Computed values

B2GP-PLYP-D3(BJ)//ωB97X-D3(BJ) predicts that the appearance of I⁺ from gaseous CClI2 under electron impact (co-products: CClI + 2 e⁻) (remark: not checked against measurements) has a thermochemical threshold energy at 0 K of 12.14 eV.

B2GP-PLYP-D3(BJ)//ωB97X-D3(BJ) gives the gas-phase ion-pair formation e⁻ + SiH(OMe)2 → Si(OMe)2⁺ + H⁻ + e⁻ (remark: not checked against measurements) a thermochemical threshold energy at 0 K of 9.61 eV.

ωB97M-V//ωB97X-D3(BJ) predicts that dissociative electron attachment to gas-phase GeCl3(OH) yielding Cl⁻ and GeCl2(OH) (remark: not checked against measurements) has a thermochemical threshold energy at 0 K of 0.28 eV.

PBE0-D3(BJ)//ωB97X-D3(BJ) predicts that dissociative electron attachment to gas-phase AlOBr yielding Br⁻ and AlO (remark: not checked against measurements) has a thermochemical threshold energy at 0 K of 0.37 eV.

CCSD(T)//ωB97X-D3(BJ) predicts that the appearance of Cl⁺ from gaseous SiCl2 under electron impact (co-products: SiCl + 2 e⁻) (remark: not checked against measurements) has a thermochemical threshold energy at 0 K of 17.31 eV.

CCSD(T)//ωB97X-D3(BJ) gives dissociative electron attachment to gas-phase Si2H5 yielding H⁻ and SiH3SiH (remark: not checked against measurements) a thermochemical threshold energy at 0 K of 2.29 eV.

ωB97M-V//ωB97X-D3(BJ) gives the reaction BF2(NH3)(g) + e⁻ → BF(NH3)⁺(g) + F(g) + 2e⁻ (remark: not checked against measurements) a thermochemical threshold energy at 0 K of 12.64 eV.

CCSD(T)//ωB97X-D3(BJ) gives dissociative electron attachment to gas-phase CHFCl yielding F⁻ and CHCl (remark: not checked against measurements; a ground state's spin is unsure; spin-contaminated) a thermochemical threshold energy at 0 K of 1.44 eV.

B2GP-PLYP-D3(BJ)//ωB97X-D3(BJ) predicts that the electron-induced fragmentation of gas-phase SbF into F⁺, a neutral antimony atom and 2 outgoing electrons (remark: not checked against measurements) has a thermochemical threshold energy at 0 K of 21.49 eV.

PBE0-D3(BJ)//ωB97X-D3(BJ) gives the gas-phase dissociative ionization e⁻ + nacnac → CH3NC(CH3)CHC(CH3)N⁺ (rearranged) + CH3 + 2 e⁻ (parent molecule: the neutral radical of the N,N'-dimethyl-2,4-pentanediiminato ligand) (remark: not checked against measurements) a thermochemical threshold energy at 0 K of 8.37 eV.

B2GP-PLYP-D3(BJ)//ωB97X-D3(BJ) gives the gas-phase dissociative ionization e⁻ + Zr(NH2)2(NMe2)2 → Zr(NH2)(NMe2)2 + NH2⁺ + 2 e⁻ (remark: not checked against measurements) a thermochemical threshold energy at 0 K of 15.33 eV.

PBE0-D3(BJ)//ωB97X-D3(BJ) gives the gas-phase dissociative electron attachment e⁻ + Ge(OEt)2 → Ge(OEt) + OEt⁻ (remark: not checked against measurements) a thermochemical threshold energy at 0 K of 2.27 eV.